Q: What does DFT-r2SCAN give for Mg1 O4 Rb6 (space group P63mc, #186)?
A: The mean electron effective mass is 0.53 electron masses.

Task: estimate the r2SCAN+rVV10 result for Ag1 Br5 K2 Mg1 (space group Cmc21, #36).
Answer: mean electron effective mass 0.40 electron masses

Task: estimate the r2SCAN+U+rVV10 result for RbAgMnCl4 (space group P21/m).
Answer: mean electron effective mass 0.47 electron masses

Q: What does r2SCAN+rVV10 give for Cs1 K1 Rb1 Sb1 (space group P-3m1, #164)?
A: The mean electron effective mass is 0.20 electron masses.

Task: estimate the DFT-r2SCAN result for Ge2 Pd1 Pt1 Ti2 (space group Pm, #6).
Answer: mean electron effective mass 1.70 electron masses

Q: What does r2SCAN+rVV10 give for Br5 Cs2 Se1 Ta1 (space group I4mm, #107)?
A: The mean electron effective mass is 1.60 electron masses.

Q: What does r2SCAN+U+rVV10 give for Cl6 Ge1 Mn1 Tl2 (space group R-3, #148)?
A: The mean electron effective mass is 0.67 electron masses.

Task: estimate the DFT-r2SCAN result for F2 Mg2 O3 Se1 (space group Pnma, #62).
Answer: mean electron effective mass 2.60 electron masses

Q: What does DFT-r2SCAN give for YTiTaO6 (space group P21/c)?
A: The mean electron effective mass is 7.60 electron masses.

Q: What does DFT-r2SCAN give for B1 Ca1 O5 P1 (space group P3121, #152)?
A: The mean electron effective mass is 0.54 electron masses.

Task: estimate the r2SCAN+rVV10 result for Br6 H8 P2 Re1 (space group Fm-3m, #225).
Answer: mean electron effective mass 2.70 electron masses

Task: estimate the DFT-r2SCAN result for F6 Na4 Sr1 (space group R-3c, #167).
Answer: mean electron effective mass 0.67 electron masses

Q: What does DFT-r2SCAN give for Ce2 Mn1 O2 Te2 (space group C2/m, #12)?
A: The mean electron effective mass is 1.30 electron masses.

Task: estimate the r2SCAN+U+rVV10 result for RbTlNiBr4 (space group P21/m).
Answer: mean electron effective mass 20.00 electron masses

Q: What does DFT-r2SCAN give for KCa12Si4O18(SO4)2F (space group R-3m)?
A: The mean electron effective mass is 0.56 electron masses.

Task: estimate the r2SCAN+U result for F12 K4 Mg3 Mn1 (space group Im-3m, #229).
Answer: mean electron effective mass 0.54 electron masses